First-principles data

NaGaSe₂ [I4̄2d]
functional: r²SCAN
lowest ω_opt(Γ) (< 0 if imaginary): 57.69 cm⁻¹

Ti₃Te [Cmcm]
functional: GGA-PBEsol
lowest ω_opt(Γ) (< 0 if imaginary): 42.78 cm⁻¹